First-principles data

| formula | case | functional | remark | result |
|---|---|---|---|---|
| AsH3 on (2×1) Si0.5Ge0.5(100) with the dimer dangling bonds saturated by hydrogen, one H per dimer atom | molecular adsorption, coverage 0.82 nm⁻² | RPBE-D3//r2SCAN+rVV10 | not checked against measurements; one random arrangement of the alloy | electronic adsorption energy ΔE_ads, exothermic negative -0.22 eV |
| SiH(NMe2)3 adsorbed on bare Cu2O(111) | molecular adsorption, coverage 0.81 nm⁻² | r2SCAN+rVV10 | not checked against measurements; at best metastable, as a reacted form is lower in r2SCAN+rVV10 | electronic adsorption energy ΔE_ads, exothermic negative -1.72 eV |
| Si(nPr)(OMe)3 adsorbed on bare Mo(110) | coverage 0.65 per nm², intact | rev-vdW-DF2 | the same calculation in r2SCAN+rVV10 missed its lab check; at best metastable, as a reacted form is lower in r2SCAN+rVV10 | electronic adsorption energy ΔE_ads, exothermic negative -1.62 eV |
| Pt(MeCp)Me3 adsorbed on Si(100)-(2×1), with one OH and one H on each dimer, and every OH on the same side of the row | molecular adsorption, coverage 0.85 nm⁻² | ωB97M-V//r2SCAN+rVV10 | not checked against measurements | electronic adsorption energy ΔE_ads, exothermic negative -0.72 eV |
| SiCl4 adsorbed on Cu(100), with half a layer of Cl in fourfold hollows (c(2×2)) | coverage 0.99 per nm², intact | vdW-DF2 | not checked against measurements | electronic adsorption energy ΔE_ads, exothermic negative -0.36 eV |
| CO on clean In0.5Ga0.5As(110) | molecular adsorption, coverage 0.69 nm⁻² | HSE06-D3//r2SCAN+rVV10 | the same calculation in r2SCAN+rVV10 missed its lab check; the alloy is an ordered stand-in | electronic adsorption energy ΔE_ads, exothermic negative -0.42 eV |
| CH2CHI_ads on iridium (111) | - | optB88-vdW//rev-vdW-DF2 | the same calculation in rev-vdW-DF2 missed its lab check; some starts fell apart, so it may be short-lived | adsorbate binding energy (negative = attractive) -1.81 eV; formation energy relative to CH4(g), HI(g) and H2(g) 1.00 eV |
| CH2NH adsorbed on Ru(10-15) | - | optB88-vdW//rev-vdW-DF2 | the same calculation in rev-vdW-DF2 missed its lab check | adsorbate binding energy (negative = attractive) -2.29 eV; formation energy relative to CH4(g), NH3(g) and H2(g) 0.06 eV |
| SiH3Br* on Si-terminated C54-TiSi2(111) precovered with 17.6 Si*/nm² | A = 1.36 nm² | RPBE//rev-vdW-DF2 | the same calculation in rev-vdW-DF2 missed its lab check on clean surfaces; the surface itself rearranges; the layer rearranges into a lower form than its reference; the layer has a lower arrangement that the search missed; the search may have missed a lower arrangement of the layer | adsorbate binding energy (negative = attractive) 0.22 eV |
| atomic F adsorbed on amorphous SiO2 with 4.1 Si-CH3 per nm² | surface coverage 0.69 /nm² | r2SCAN+rVV10 | not checked against measurements; one small patch, and a learned potential made the glass; at best metastable, as a reacted form is lower in r2SCAN+rVV10 | electronic adsorption energy ΔE_ads, exothermic negative -1.74 eV; adsorption energy per half F2 molecule consumed, free F2 as reference -0.88 eV |
| adsorbed AlCl2I on Al-terminated Al3Ta(110) | - | r2SCAN+rVV10//rev-vdW-DF2 | the same calculation in rev-vdW-DF2 missed its lab check | adsorbate binding energy (negative = attractive) -2.55 eV; formation energy ΔEf with respect to solid aluminum and gaseous HCl, HI and H2 -5.57 eV |
| H2O on GaAs(100)(2×2) terminated by As dimers carrying one H per dimer | molecular adsorption, coverage 0.78 nm⁻² | rev-vdW-DF2//r2SCAN+rVV10 | not checked against measurements | electronic adsorption energy ΔE_ads, exothermic negative -0.28 eV |
| acetylacetone (enol) adsorbed on bare β-Si3N4(0001) | molecular adsorption, coverage 0.67 nm⁻² | RPA@PBEsol//r2SCAN+rVV10 | not checked against measurements; the surface is metastable, as it has a lower form; at best metastable, as a reacted form is lower in r2SCAN+rVV10 | electronic adsorption energy ΔE_ads, exothermic negative -3.72 eV |
| HCl adsorbed on Rh(111) precovered with 4.0 Cl per nm² | 1.01 nm² cell | RPBE//rev-vdW-DF2 | the same calculation in rev-vdW-DF2 missed its lab check on clean surfaces; an adsorbed state may be short-lived | adsorbate binding energy (negative = attractive) 0.30 eV; change in adsorption energy relative to the clean surface (positive = weaker binding) 0.14 eV |
| EtSH adsorbed on fluorinated β-Ga2O3(010), with 2.9 terminal F and 8.7 bridging F per nm² | molecular adsorption, coverage 0.73 nm⁻² | rev-vdW-DF2//r2SCAN+rVV10 | not checked against measurements; the surface is metastable, as it has a lower form; a bond of the surface opens | electronic adsorption energy ΔE_ads, exothermic negative -1.53 eV |
| pyridine adsorbed on fluorinated anatase TiO2(101), with 5.2 terminal F and 5.2 bridging F per nm² | molecular adsorption, coverage 0.86 nm⁻² | RPBE-D3//r2SCAN+rVV10 | not checked against measurements | electronic adsorption energy ΔE_ads, exothermic negative -0.66 eV |
| imidazole adsorbed on TiN(111), with a full layer of NH in the places of the next N | molecular adsorption, coverage 1.08 nm⁻² | r2SCAN+rVV10 | not checked against measurements; an idealized termination | electronic adsorption energy ΔE_ads, exothermic negative -0.45 eV |
| adsorbed CO2 on Al-terminated RuAl(100) | - | rev-vdW-DF2 | this method missed its lab check | adsorbate binding energy (negative = attractive) -1.67 eV; formation energy relative to H2O(g), CH4(g) and H2(g) 0.32 eV |
| WCl4_ads on tungsten (110) | - | optB88-vdW//rev-vdW-DF2 | the same calculation in rev-vdW-DF2 missed its lab check | adsorbate binding energy (negative = attractive) -5.30 eV; energy of formation from W(s), HCl(g) and H2(g) -5.46 eV |
| fluorinated m-HfO2(-111) (18.3 F/nm²) with adsorbed HfCl4 | molecular adsorption, coverage 0.76 nm⁻² | r2SCAN+rVV10 | not checked against measurements; partly dissociated, with a bond stretched by over 18%; the surface is metastable, as it has a lower form; a bond of the surface opens | electronic adsorption energy ΔE_ads, exothermic negative -1.04 eV |
| H2O on Ge(100)-(2×1) bearing a SH–H pair on every dimer in the same-side (non-alternating) arrangement along the row | molecular adsorption, coverage 0.78 nm⁻² | r2SCAN+rVV10 | not checked against measurements | electronic adsorption energy ΔE_ads, exothermic negative -0.47 eV |
| Al(C2H5)2(EtCp) adsorbed on Al/Ir-terminated IrAl(110) | - | optB88-vdW//rev-vdW-DF2 | the same calculation in rev-vdW-DF2 missed its lab check | adsorbate binding energy (negative = attractive) -3.07 eV; energy of formation from Al(s), CH4(g) and H2(g) 6.43 eV |
| H2S adsorbed on GaN(0001), with H on three in four of the top Ga atoms | molecular adsorption, coverage 0.95 nm⁻² | RPBE-D3//r2SCAN+rVV10 | not checked against measurements; the slab has an unscreened polarization field | electronic adsorption energy ΔE_ads, exothermic negative -1.14 eV |
| HCHO adsorbed on Al/Sc-terminated Al3Sc(111) | - | RPBE//rev-vdW-DF2 | the same calculation in rev-vdW-DF2 missed its lab check | adsorbate binding energy (negative = attractive) -1.43 eV; formation energy relative to CH4(g), H2O(g) and H2(g) 0.94 eV |